At the r2SCAN+rVV10 level, Si(nPr)(OMe)3 adsorbed on α-cristobalite SiO2(101) with 2.4 OSiMe3 and 2.4 OH per nm² (adsorbed without dissociation, 0.61/nm²) (remark: not checked against measurements; distant slab atoms move, so it may depend on the cell's size; one of several forms of this termination) shows an adsorption energy (negative if bound) of -0.79 eV.